Within PBEsol ΔSCF on r²SCAN+rVV10 geometries, a surface Ru atom (bonded to O and 9 Ru, and to 2 C of the adsorbate; 0.9 Å below the adsorbate-free surface's top heavy atom) beside intact adsorbed RuCpEt(CO)2 on Ru(0001)-p(2×2)-O (θ = 1/4, hcp sites) (adsorbate coverage of 0.99 per nm²) (remark: its lab check passed, but had no case like this; at best metastable, as a reacted form is lower) is found to have a core-level Ru 3d5/2 binding energy (from the Fermi level, calibrated to one measured line) of 280.13 eV and a core-level Ru 3d5/2 binding-energy shift (relative to the substrate's own line) of 0.14 eV.